DFT results

a Σ3(112) grain boundary in Cu | r2SCAN (relaxing) | boundary energy: 0.673 J/m² | excess volume: 0.171 Å | specific resistance: 0.1092 fΩ m²
Σ11(113) GB in molybdenum | r2SCAN | boundary energy: 2.04 J/m² | excess volume: 0.305 Å | specific resistance: 0.8152 fΩ m²
Ru (10-15) grain boundary | PET-MAD (a learned potential) | boundary energy: 1.65 J/m² | excess volume: 0.211 Å